According to r2SCAN+D3(BJ), a C_N center (site 1 of 2) in orthorhombic CoN2O2I (space group No. 62) (1 in 16) has a calculated largest gap near E_F of 1.060 eV and a calculated energy of the lowest unoccupied state relative to the highest occupied state of 1.060 eV. According to r2SCAN+SOC, cubic MgLaAgIn (space group No. 216) has an atomic volume of 25 Å^3/atom. At the DFT (PBEsol) level, orthorhombic FeMn2Co3Pt4 (space group No. 38) shows a DOS within ~0.4 eV of E_F of 1.018 states/eV per atom, a spin polarization around the Fermi energy of -7.56 % and a largest atomic spin magnetic moment of 3.552 μB. At the r2SCAN+rVV10 level, a neutral Mn vacancy (next to 2 Co, 9 Ni and 1 Pt) in Mn3Co2Pt2Ni5 (space group Pm) (24-atom cell) shows a DOS within ~0.4 eV of E_F of 0.708 states/eV per atom, a spin polarization around the Fermi energy of -47.09 %, a net μ_spin per cell of 34.91 μB and a largest atomic spin magnetic moment of 3.798 μB. According to DFT-LDA, the (100) surface of LaSb2 (space group P4/nmm) (9.0 Å film) has a DOS within ~0.2 eV of E_F of 0.320 states/eV per atom. According to r2SCAN meta-GGA, an Al_Ti center in cubic Ti3Pt (space group No. 223) (1 in 24) has a ΔE_sub of -0.2 eV. At the vdW-DF3-opt1 level, a (11-20)-oriented surface of hexagonal CsZnAs (space group No. 187) (6.3 Å film) shows an ionization potential of 3.6 eV. At the HISS level, tetragonal MgAc2O4 (space group No. 139) shows a calculated largest gap near E_F of 4.513 eV and a calculated energy of the lowest unoccupied state relative to the highest occupied state of 4.513 eV. At the HISS level, a (100)-oriented surface of tetragonal BaIn3Bi (space group No. 107) (9.8 Å film) (remark: doubtful: the cells may differ in a second way, such as a distortion that only some of them made, so their differences needn't come from the stated change) shows a DOS within ~0.2 eV of E_F of 0.274 states/eV per atom. According to DFT (PBEsol), a Zr_Ga^0 center in cubic ZrFeRhGa (space group No. 216) (32-atom cell, from the pure elements) has a defect formation energy of 1.1 eV. According to r2SCAN+SOC, the (100) surface of Rh3Ga (space group Pmmn) (6.6 Å film) has a vacuum work function of 4.8 eV. According to HSE06 hybrid DFT, a v_Ni^0 center in rhombohedral La2Ru3Ni (space group No. 166) (24-atom cell) has a DOS within ~0.4 eV of E_F of 0.505 states/eV per atom.